Calculated properties

Calculations on intermetallic Y5Ag [P4/mmm] with DFT-HSE06 yield an electronic DOS in a window of about ±0.4 eV centered on the Fermi energy of 1.221 states/eV per atom. Calculations on the (100) surface of Ca2PF [Pmmn] (9.6 Å film) with PET-MAD-S 1.6 (machine-learned potential) yield a surface energy per unit area of 1.29 J m-2. With DFT-r2SCAN, we obtain for In substituting for Ir in intermetallic Sc2IrAg [P4/mmm] (1 in 8) a cell parameter a of 4.744 Å, a unit cell dimension c of 3.261 Å, a ⟨d⟩ from the doped site to its 14 NNs of 3.124 Å and a change in average atomic volume of 2.295 %. Calculations on Cd2Sn2P3Sb [C2] with r²SCAN-L yield a heat of formation of -0.12 eV atom⁻¹.